Calculated properties

1. Y3Pd2Mg (space group P4/mmm): HISS calculated band gap 0.00 eV
2. intermetallic Mg5Zn (space group Amm2, orthorhombic): HSEsol calculated band gap 0.00 eV